Calculated properties

1. BaGeIrO6 (space group P312): r2SCAN and HSE06 peak electromechanical coupling k² of the shear thickness mode 1.3 %, maximum e_31,f 0.48 C m⁻², maximum thin-film energy harvesting figure of merit 1.6 GPa
2. ordered Mg0.5Hg0.5S (space group Pmc21): r2SCAN peak electromechanical coupling k² of the shear thickness mode 6.4 %, maximum e_31,f 0.59 C m⁻², maximum thin-film energy harvesting figure of merit 3.1 GPa
3. CrF6Li3 (space group Pna21): r2SCAN+U and HSE06 peak electromechanical coupling k² of the shear thickness mode 0.9 %, maximum e_31,f 0.16 C m⁻², maximum thin-film energy harvesting figure of merit 0.4 GPa
4. GeSi3O8 (space group P3221): r2SCAN peak electromechanical coupling k² of the shear thickness mode 2.9 %, maximum e_31,f 0.26 C m⁻², maximum thin-film energy harvesting figure of merit 1.5 GPa